DFT results

When bilayer MoSSe with the S–S interface (Se–Mo–S/S–Mo–Se) and AbA BcB stacking (vertical pressure Pz = 8 GPa, site labels in bottom-up order, uppercase anions) is calculated with r2SCAN+rVV10 (remark: not checked against measurements), the electron transfer from the bottom layer to the top layer is 6.22 ×10¹² cm⁻².